Computed values

When the aqueous cleavage of the Si-N bond of SiCl(OH)2-NHSiH3 (a cluster model of nitride with leftover Cl) by HF with H3PO4 (3 additional explicit water molecules, 1 M preassociated etchant, associative pathway) is calculated with LC-ωPBE-D3(BJ)/SMD//B3LYP-D4 (remark: this method missed its lab check; in ωB97M-V/SMD it lies below a neighboring minimum, so is no barrier from that side), the activation free energy ΔG‡ from the isolated reactants to TS1 at 25 °C (H transfer with formation of the Si-O bond) is 39.2 kJ mol⁻¹ and the free energy of the hydrogen-transfer transition state TS2 with respect to the isolated reactants at 25 °C is 42.1 kJ mol⁻¹. We ran r2SCAN+rVV10//rev-vdW-DF2 on acac dissociation from adsorbed Al(acac)(CH3)2 to Al(CH3)2* + acac* on Cu(111) (acac: acetylacetonate) (remark: this method puts whole depositions too far uphill) and found that its reaction energy relative to isolated adsorbed species, without coadsorbate interactions is 1.28 eV. When the gas-phase dissociative ionization e⁻ + CrO2H(NMe2) → Cr(O)H(NMe2)⁺ + O + 2 e⁻ is calculated with B2GP-PLYP-D3(BJ)//ωB97X-D3(BJ) (remark: not checked against measurements; the double hybrid and the other functionals disagree), the thermochemical threshold E_th(0 K) is 15.65 eV. When the elementary step SiH3OC(CH3)(CHC(CH3)(O))* → SiH3* + acac* on Ni/Si-terminated NiSi(010), axis setting b < a < c (acac: acetylacetonate) is calculated with RPBE//rev-vdW-DF2 (remark: not checked against measurements; a lower, chelated state may have been missed; a pose with a barely broken bond is lower), the reaction energy relative to isolated adsorbed species, without coadsorbate interactions is -0.67 eV. When an In atom (bonded to 5 O; to 6 O without the defect; 2.60 Å from the defect) at an O vacancy holding one H (charge +1; as H on metal; the missing O was bonded to 2 In and 1 Ga; nearest metals Ga at 1.8 Å, In at 2.1 Å, In at 2.6 Å, In at 3.2 Å and In at 3.7 Å) in amorphous indium gallium zinc oxide with an atomic ratio of In:Ga:Zn = 3:1:1 is calculated with HSE06 on r2SCAN geometries (remark: such values missed their lab check, which had only other elements; a learned potential made the glass), the C_Q(¹¹⁵In) is 264 MHz. When the complex formed by an O-for-N substitution and a H interstitial defect in hexagonal BN (at the experimental lattice constants, +1 charge state, spin-1/2, near-Cs symmetry) is calculated with PBEsol on HSE06 geometries, the N↑ − N↓ summed over all B atoms is 0.14 electrons, the N↑ − N↓ summed over all H atoms is 0.31 electrons, the N↑ − N↓ summed over all N atoms is 0.51 electrons and the N↑ − N↓ summed over all O atoms is 0.04 electrons. When wurtzite GaN with Fe replacing Ga at the 180° domain wall on (21-30) (IDB* structure, kink-kink separation 2.5 cells, kink-mediated wall motion using the existing kinks, defect charge state q = 0, areal density 1/(87 Å²) on the wall) is calculated with r2SCAN on r2SCAN+rVV10 geometries (remark: not checked against measurements), the E_a for the wall step through the defect, easier direction is 1.015 eV, the E_a for the wall step through the defect, harder direction is 1.017 eV, the largest overall uphill energy for the domain wall to get past the defect, easier of the two directions is 1.214 eV, the E_a for domain-wall motion past the defect (overall, hard direction) is 1.214 eV and the barrier to domain-wall motion in the defect-free reference, same wall area is 1.135 eV. When the band of the Mo-O stretch of O bonded to three Mg and Mo (mixed with the symmetric Mg-O stretch of O bonded to three Mg and Mo; skeletal bend at Mg bonded to six O; one mode per cell) at the reacting site after the step O-H* + MoO2Cl2 → O-MoO2Cl* + HCl on hydroxylated MgO(111), with 13.1 bridging OH per nm² (0.9 nm² surface cell) is calculated with DFT (PBEsol) (remark: not checked against measurements; the product may have lower forms; rough, from few k-points), the per-cell infrared absorption intensity summed over x and y in the surface plane is 400 km/mol. We ran PBEsol ΔSCF on HSE06 geometries on an added S atom (bonded to 3 Al at 2.23 to 2.25 Å; 0.7 Å into the Al0.25Ga0.75N from the interface at the N face (000-1) of Al0.25Ga0.75N) at an N dangling bond (backed by three Al) with S in place of the N (charge 0; 0.7 Å into the Al0.25Ga0.75N from the interface at the N face (000-1) of Al0.25Ga0.75N) in a stack of Al2O3/Al0.25Ga0.75N(0001) (remark: atoms' shifts narrowly missed their lab check; one small model of the interface; the glass has partly ordered) and found that its sulfur 2p3/2 core-electron binding energy (ref. Al0.25Ga0.75N VBM, single-line experimental calibration) is 160.61 eV. We ran hybrid DFT (HSE06) on the complex formed by an In-for-Ga substitution and a Zn-for-Ga substitution in wurtzite GaN (space group P6_3mc, no. 186) (charge 0, spin 1/2, about Cs symmetry, nucleus: N with 2 Ga at 1.91 Å, 1 Zn at 1.98 Å and 1 In at 2.12 Å, 3.16 Å from the atom with the most spin) and found that its PAW-sphere p spin population of the atom is 0.107 electrons. When an O atom (bonded to 3 In and 1 Zn at 1.98 to 2.59 Å) in In-Zn-O in the amorphous phase (In:Zn at. ratio 2:1) (pristine structure from quench run 4) is calculated with HSE06 on r2SCAN geometries (remark: such values missed their lab check; a learned potential made the glass), the C_Q(¹⁷O) is -2.41 MHz. We ran r2SCAN+rVV10 on the band of the C-C stretch of CH3 bonded to C (mixed with the N-C stretch of CH2 bonded to C and N; the lower in wavenumber of 2 such; 2 modes per cell) at the reacting site after the step Si-H* + Hf(NEtMe)4 → Si-Hf(NEtMe)3* + HNEtMe on Si0.5Ge0.5(100)-(2×1), with one H on each dimer atom (1.2 nm² cell) (remark: one random arrangement of the alloy; the product may have lower forms) and found that its lowest harmonic frequency in the band is 900 cm⁻¹ and its ω_harm (highest mode of the band) is 905 cm⁻¹. We ran optB88-vdW//rev-vdW-DF2 on CH3O on Ru(10-15) with preadsorbed ethylbenzene (1.8 molecules/nm²) (1.69 nm² cell, PhEt: ethylbenzene) (remark: the same calculation in rev-vdW-DF2 missed its lab check on clean surfaces) and found that its reaction energy to form it from the gases CH4, H2O and H2 is -0.03 eV. We ran ωB97X-D3(BJ) on the product complex of the gas-phase ligand exchange TaHF4 + AlH3 → TaH2F3 + AlH2F (singlet) and found that its S − S(separated reactants) at 298 K and 1 bar is -142.4 J/(mol K), its r_Ta–Al (extra reactant–reactant bond) is 2.89 angstrom, its MBO of the extra Ta–Al bond between the two reactants is 0.24, its r_Ta–H (extra reactant–reactant bond) is 1.91 angstrom, its MBO of the extra Ta–H bond between the two reactants is 0.50 and its r_F–Al (extra reactant–reactant bond) is 1.80 angstrom. When the band of the Si-O stretch of O bonded to two Al and Si (one mode per cell) at the reacting site after the step O-H* + Si(nPr)Cl3 → O-Si(nPr)Cl2* + HCl on hydroxylated α-Al2O3(0001) (15.3 bridging OH/nm²) (1.4 nm² surface cell) is calculated with DFT (PBEsol) (remark: the product may have lower forms), the average bond length for the stretching mode is 1.621 angstrom. We ran rev-vdW-DF2 on the step CH3OH* → CH3* + OH* on the (211) surface of rhodium precovered with 1.7 (Cp) per nm² (supercell area of 1.78 nm²) (remark: not checked against measurements; the search may have missed a lower arrangement of the layer) and found that its reaction energy relative to isolated adsorbed species, without coadsorbate interactions is -0.93 eV. We ran hybrid DFT (HSE06) on polar orthorhombic (Pca21) Hf0.5Zr0.5O2 with Mg on 6.25% of the cation sites and Ta on 12.5% of the cation sites (stress-free, one quasi-random Hf13Zr13Ta4Mg2O64 cell, single domain, axis 1 the long one and 3 along the polarization as counted from fluorite) (remark: not checked against measurements) and found that its piezoelectric strain constant d33 is -1.9 pm/V, its piezoelectric strain constant d31 is -7.4 pm/V, its piezoelectric strain constant d32 is -1.5 pm/V, its piezoelectric strain constant d15 is -5.2 pm/V, its piezoelectric strain constant d24 is 6.2 pm/V and its effective thin-film piezoelectric constant d33,f, clamped in plane, along c is -3.88 pm/V. When the recoil ejection of H from the surface of HBr-modified Si(100) (6.8 HBr nm⁻² added to the bare p(2×2) buckled-dimer surface) (PKA: H with 1 H–Si bond to the surface, depth from topmost atom: 1.61 Å, direction: outward normal, cell: 1.18 nm², temperature: 0 K) is calculated with DFT (r2SCAN), the H–Si internuclear separation for the bond holding it to the surface before the recoil is applied is 1.47 angstrom and the q_Bader of the kicked H (before the kick) is -0.59 e. We ran r2SCAN+rVV10 on the ligand transfer F* + Zn(CH3)2 → CH3* + ZnF(CH3), which hands CH3 to a top In atom (originally bonded to 6 F) on (01-12) surface of InF3 (1.17 nm² supercell) (remark: the product has a lower form) and found that its length of the C–In bond formed in the reaction, in the product geometry is 2.13 angstrom. We ran PBEsol ΔSCF on r2SCAN+rVV10 geometries on an N atom (in H3N2; bonded to H and N, and to Al of the surface) of the adsorbed product of the step N2H4 → NHNH2* + H* (N2H4 dissociates at a bond to H) on bare (10-10) face of AlN (coverage = 1.08/nm2) (remark: its lab check passed, but had no case like this; the product may have lower forms) and found that its BE(N 1s) relative to E_vac of the surface prior to adsorption (single-line experimental calibration) is 403.68 eV and its XPS chemical shift of N 1s from the substrate component is 2.33 eV. When a C atom (in C6H15O3Ti; bonded to 3 H and C; one of 4 alike) of the adsorbed product of the step O-Ti(OiPr)3* + H2O → O-Ti(OH)(OiPr)2* + iPrOH (earlier: Ti(OiPr)4 binds at O-H and loses OiPr as iPrOH) on amorphous Ta2O5 with 4.7 OH per nm² (coverage 0.79 per nm²) is calculated with r2SCAN+rVV10 (remark: one small patch, and a learned potential made the glass; the surface is metastable, as it has a lower form; the product may have lower forms), the d_C-H is 1.09 angstrom, the carbon–carbon bond length is 1.52 angstrom and the z coordinate relative to the highest non-hydrogen atom of the slab without adsorbate is 1.3 angstrom. When a single Zn adatom on TiN(111), with a full layer of O in the places of the next N is calculated with rev-vdW-DF2 (remark: the same calculation in r2SCAN+rVV10 missed its lab check on barriers; the search for paths was incomplete; a saddle lies slightly off the traced path; an idealized termination), the adatom migration barrier for hopping in the most favourable direction is 0.010 eV. We ran DFT (LDA) on polar orthorhombic (Pca21) Hf0.5Zr0.5O2 with Y on 9.38% of the cation sites and V on 9.38% of the cation sites (stress-free, one quasi-random Hf13Zr13Y3V3O64 cell) (remark: not checked against measurements; the polar phase is strongly distorted) and found that its a is 5.233 angstrom, its cell parameter b is 4.990 angstrom and its unit-cell edge c is 5.037 angstrom. We ran HISS on O-vacancy defect near the interface of an amorphous HfO2 film on amorphous Al2O3 (a-Al2O3 side, 0.1 Å from interface 1, local coordination 1 Al + 2 Hf) (remark: one site in one model; one charge is only metastable; the glass itself may hold the carrier; the defect moves or rebonds away from this site; a nearby site is lower; a lower state of another sort isn't counted; a lower structure may be missing; the same calculation in HSE06 missed its lab check) and found that its E(+2/+1) − E_V, with E_V of amorphous HfO2 is 6.54 eV. We ran HSE06 on r2SCAN geometries on an O atom (bonded to 1 In and 2 Ga; 3.51 Å from the defect) at an O vacancy (charge +2; the missing O was bonded to 1 Ga and 2 Zn; nearest metals Zn at 2.4 Å, Zn at 2.5 Å, Ga at 3.0 Å, Zn at 3.1 Å and Ga at 3.3 Å) in amorphous indium gallium zinc oxide with an atomic ratio of In:Ga:Zn = 1:1:2 (remark: such values missed their lab check; a learned potential made the glass) and found that its C_Q(¹⁷O) is 5.75 MHz. When the reaction Mg(en)* + 2 F* → Mg vacancy + MgF2(en)(g) (en = ethylenediamine) at a top Mg atom (originally bonded to 5 F) on (110) surface of MgF2 (1.58 nm² supercell) is calculated with rev-vdW-DF2//r2SCAN+rVV10 (remark: not checked against measurements), the etch product desorption energy is 5.89 eV. We ran DFT (r2SCAN) on a Ta-for-Mo substitution in Mo3Si (space group Pm-3n, no. 223) (remark: not checked against measurements) and found that its Ta impurity formation energy, referenced to bulk Ta and bulk Mo is -0.26 eV. When an O atom (bonded to 1 H at 0.97 Å and 3 Zr at 2.23 to 2.36 Å; bonded to the added H; 5.4 Å into the amorphous Hf0.5Zr0.5O2 from the interface) at interstitial H (charge +2; spin moment 1 μB; 5.0 Å into the amorphous Hf0.5Zr0.5O2 from the interface) in a stack of bilayer of a-Hf0.5Zr0.5O2 on top of a-SiO2 is calculated with hybrid DFT (HSE06) (remark: one small model of the interface), the q_O (IAO, ground state) is -0.78 e. We ran PBE0-D3(BJ)/SMD//B3LYP-D4 on the wet-etch step in which aqueous NH2O⁻ breaks the Ge-Si bond of the SiGe cluster model Ge(SiH3)2(OH)-SiH3 (3 additional explicit water molecules, 1 M etchant, associative mechanism) (remark: this method missed its lab check; ωB97M-V's barriers for Ge and SiGe are far above those from measured etch rates) and found that its Gibbs free energy of activation ΔG‡ at 25 °C for the greatest climb from the reactants or any previously reached minimum is 96.4 kJ mol⁻¹ and its common logarithm of the transition-state theory (TST) rate per bond per second in 1 molar etchant at 25 °C is -4.1. When an O atom (in C3NiO3; bonded to C; one of 3 alike) of the adsorbed product of the step Ni(CO)4 → Ni(CO)3* + CO on (0001)-oriented β-Si3N4 with surface concentrations of 6.0 × 10¹⁴ NH2/cm² and 6.0 × 10¹⁴ NH/cm² (coverage = 0.67/nm2) is calculated with PBEsol ΔSCF on r2SCAN+rVV10 geometries (remark: its lab check passed, but had no case like this; the product may have lower forms; less sure, as electrons probably drifted into a level that the hole pulls down), the BE(O 1s) relative to E_vac of the surface prior to adsorption (single-line experimental calibration) is 537.54 eV. When the reaction CoCp(CO)2(g) + 9/2 chd(g) → Co(s) + 9/2 C6H6(g) + 5/2 C2H4(g) + 2 CO(g) + 2 H2(g) (chd: 1,3-cyclohexadiene) is calculated with ωB97M-V with measured sublimation enthalpies (remark: this method missed its lab check), the reaction enthalpy at 298 K is -1.26 eV. We ran DFT (r2SCAN) on Zn,W:Hf0.5Zr0.5O2, orthorhombic Pbcn, 6.25% Zn + 6.25% W on cation sites (σ = 0, single SQS configuration, Hf14Zr14Zn2W2O64) (remark: not checked against measurements) and found that its pseudocubic short-axis length is 4.919 angstrom, its intermediate pseudocubic lattice constant is 5.209 angstrom and its longest pseudocubic lattice constant is 5.728 angstrom.